DFT results

Compound & Space group & System & Functional & Remark & Result \\
\hline
ordered In0.5Ga0.5S0.25Te0.75 & P3m1 & +3% (0001) biaxial strain & PET-OMAD-S+D3(BJ) (machine-learned potential) & - & atomic volume 29 Å³ per atom \\
Cs2GeCl2I2 & I4/mmm & - & PBEsol & without LO-TO splitting & highest optical phonon frequency at Γ 139 cm-1 \\
CuPO2 & I-42d & - & r2SCAN & - & density 4.538 g/cc; average distance from each atom to its closest neighbor 1.956 Å; length of lattice vector a 4.139 Å; c 10.81 Å; average nearest-neighbor distance at the 4-coordinate P site 1.917 Å \\
Cs2PdSe2 & Immm & - & mBEEF & - & ΔH_f -1.0 eV atom⁻¹ \\